Crystal, Case, Theory, Remark, Result
Bi-doped polar orthorhombic HfO2 (Pca2₁) with Bi on 12.5% of cation sites and charge-compensating vacancies on 3.12% of O sites, "zero stress, single Hf28Bi4O62 SQS, lowest-energy unconstrained switching path found, 32 f.u. reversed", r²SCAN+rVV10, -, volume per cation site (at the transition state) 34.44 Å³; computed band gap (at the transition state) 3.04 eV
Hf0.5Zr0.5O2 in the tetragonal P42/nmc phase, "polar-phase (011) in-plane lattice, ε∥ = 0%, this phase in its lowest-energy epitaxial orientation, single quasirandom Hf16Zr16O64 supercell", r²SCAN+rVV10, -, volume per cation site 33.56 Å³; mean in-plane stress (positive if tensile) 1.6 GPa
wurtzite Al0.67Sc0.33N doped with 4.17% Gd on the cation sites, "zero stress, single Al30Sc16Gd2N48 SQS, lowest-energy unconstrained switching path found, 48 f.u. reversed", r²SCAN+rVV10, 4f levels left out, volume per cation site (at the transition state) 23.77 Å³; c/a ratio (at the transition state) 1.494; computed band gap (at the transition state) 2.86 eV
In-doped polar orthorhombic ZrO2 (Pca2₁) with In on 6.25% of cation sites and charge-compensating vacancies on 1.56% of O sites, "zero stress, single Zr30In2O63 SQS, lowest-energy unconstrained switching path found, 32 f.u. reversed", r²SCAN+rVV10, -, volume per cation site (at the transition state) 34.01 Å³; computed band gap (at the transition state) 3.94 eV
wurtzite Ga0.75Sc0.25N doped with 8.33% In on the cation sites, "stress-free, single Ga32Sc12In4N48 special quasirandom structure, collective polarization reversal through the hexagonal-BN-like intermediate", r²SCAN+rVV10, -, volume per cation site (at the transition state) 23.71 Å³; c/a ratio (at the transition state) 1.336; computed band gap (at the transition state) 1.85 eV
polar orthorhombic (space group No. 29) ZrO2 with Si on 6.25% of cation sites and uncompensated V_O on 3.12% of the O sublattice, "σ = 0, Zr30Si2O62 SQS (one configuration), homogeneous P reversal through Pbcm, O anions traversing the metal planes", r²SCAN+rVV10, -, volume per cation site (at the transition state) 33.09 Å³; computed band gap (at the transition state) 1.31 eV
wurtzite GaN with La on 16.7% of the cation sites, "(0001) film at 0% biaxial strain, one quasi-random Ga40La8N48 cell, lowest unconstrained path found for polarization reversal in 48 formula units", r²SCAN+rVV10, -, volume per cation site (at the transition state) 26.12 Å³; c/a ratio (at the transition state) 1.659; computed band gap (at the transition state) 1.75 eV
Pca2₁ Hf0.5Zr0.5O2 with 3.12% Ge on the cation sites, "cell relaxed to zero stress, single Zr16Hf15GeO64 SQS, all units switched together via the tetragonal structure", r²SCAN+rVV10, -, volume per cation site (at the transition state) 33.57 Å³; computed band gap (at the transition state) 4.77 eV
wurtzite Al0.75Sc0.25N doped with 8.33% Y on the cation sites, "(0001) film, +3% biaxial strain, Al32Sc12Y4N48 SQS cell, homogeneous polarization switching via the h-BN-like structure", r²SCAN+rVV10, -, volume per cation site (at the transition state) 21.94 Å³; c/a ratio (at the transition state) 1.309; computed band gap (at the transition state) 1.87 eV
Pca2₁ Hf0.5Zr0.5O2 with Sc on 6.25% and Ta on 6.25% of the cation sites, "zero stress, single Hf14Zr14Sc2Ta2O64 SQS, lowest-energy unconstrained switching path found, 32 f.u. reversed", r²SCAN+rVV10, -, volume per cation site (at the transition state) 32.95 Å³; computed band gap (at the transition state) 4.20 eV
"tetragonal Hf0.5Zr0.5O2 (P42/nmc) with cation sites 6.25% occupied by Sn and O sites 1.56% vacant, uncompensated", "stress-free, Hf15Zr15Sn2O63 SQS supercell, one configuration", r²SCAN+rVV10, -, volume per cation site 33.47 Å³
"HfO2 with the monoclinic P21/c structure, Al acceptors on 6.25% of the cation sublattice, O-site vacancies (1.56%) providing charge compensation", "polar-phase (001) in-plane lattice, ε∥ = +1%, this phase in its lowest-energy epitaxial orientation, single quasirandom Hf30Al2O63 supercell", r²SCAN+rVV10, -, volume per cation site 33.73 Å³; mean in-plane stress (positive if tensile) -3.7 GPa
"Hf0.75Zr0.25O2 in the tetragonal P42/nmc structure with Sr replacing 3.12% of the cations, charge-balanced by vacancies on 1.56% of the O sites", "stress-free, Hf23Zr8SrO63 SQS supercell, one configuration", r²SCAN+rVV10, "the tetragonal cell is distorted, and is tetragonal only on average", volume per cation site 33.35 Å³
polar orthorhombic (Pca21) HfO2 with Si on 3.12% of the cation sites and uncompensated vacancies on 3.12% of the O sites, "stress-free, one quasi-random Hf31SiO62 cell, uniform polarization reversal through the tetragonal structure", r²SCAN+rVV10, the tetragonal structure is distorted, volume per cation site (at the transition state) 33.08 Å³; computed band gap (at the transition state) 1.65 eV
wurtzite ZnO doped with 16.7% Mg on the cation sites, "(0001)-oriented film at -2% biaxial strain, single Zn40Mg8O48 special quasirandom structure, lowest unconstrained polarization-switching path found for 48 formula units", r²SCAN+rVV10, -, volume per cation site (at the transition state) 23.51 Å³; c/a ratio (at the transition state) 1.709; computed band gap (at the transition state) 1.58 eV
"AlN, layered hexagonal, buckling suppressed by constraint, La dopant on 16.7% of cation sites", "stress-free, Al40La8N48 SQS supercell, one configuration", r²SCAN+rVV10, -, volume per cation site 23.11 Å³; c/a ratio 1.305
Er-doped polar orthorhombic HfO2 (Pca2₁) with Er on 12.5% of cation sites and charge-compensating vacancies on 3.12% of O sites, "stress-free, Hf28Er4O62 SQS supercell, one configuration", r²SCAN+rVV10, -, volume per cation site 33.79 Å³; mean polar displacement of the anions from their fluorite sites 0.243 Å
"polar orthorhombic (Pca21) Hf0.5Zr0.5O2 with Y on 12.5% of the cation sites, Ti on 6.25% of the cation sites and compensating vacancies on 3.12% of the O sites", "stress-free, one quasi-random Hf13Zr13Y4Ti2O62 cell", r²SCAN+rVV10, -, volume per cation site 33.78 Å³; mean polar displacement of the anions from their fluorite sites 0.213 Å
wurtzite ZnO doped with 16.7% Mg on the cation sites, "stress-free, Zn40Mg8O48 SQS supercell, one configuration", r²SCAN+rVV10, -, volume per cation site 23.42 Å³; c/a ratio 1.603; mean internal parameter u 0.3812
lanthanum- and silicon-doped Pca2_1 Hf0.5Zr0.5O2 with the two dopants on 6.25% and 3.12% of the cation sites respectively and 1.56% of the O sites vacant for charge compensation, "all stresses relaxed to zero, one SQS model Zr15Hf14La2SiO63, homogeneous (not domain-wall) switching with polar and spacer layers swapped", r²SCAN+rVV10, includes an atom's hop to another site, volume per cation site (at the transition state) 34.15 Å³; computed band gap (at the transition state) 4.30 eV
"wurtzite-type AlN with boron on 25% of the cation sites, segregated to every second (0001) plane", "σ = 0, Al36B12N48 cell, lowest unconstrained +P → −P path found for 48 f.u.", r²SCAN+rVV10, -, volume per cation site (at the transition state) 19.46 Å³; c/a ratio (at the transition state) 1.595; computed band gap (at the transition state) 3.52 eV
wurtzite GaN with La on 33.3% of the cation sites, "(0001) film at +1% biaxial strain, one quasi-random Ga32La16N48 cell, lowest unconstrained path found for polarization reversal in 48 formula units", r²SCAN+rVV10, -, volume per cation site (at the transition state) 28.51 Å³; c/a ratio (at the transition state) 1.582; computed band gap (at the transition state) 1.53 eV
polar orthorhombic (space group No. 29) Hf0.5Zr0.5O2 with Ge on 6.25% of cation sites and uncompensated V_O on 3.12% of the O sublattice, "σ = 0, Hf15Zr15Ge2O62 SQS (one configuration), homogeneous P reversal through Pbcm, O anions traversing the metal planes", r²SCAN+rVV10, -, volume per cation site (at the transition state) 33.00 Å³; computed band gap (at the transition state) 3.00 eV
rock-salt AlN co-doped with 4.17 at.% Mg and 2.08 at.% Ta (cation basis), "stress-free, Al45Mg2TaN48 SQS supercell, one configuration", r²SCAN+rVV10, -, volume per cation site 16.71 Å³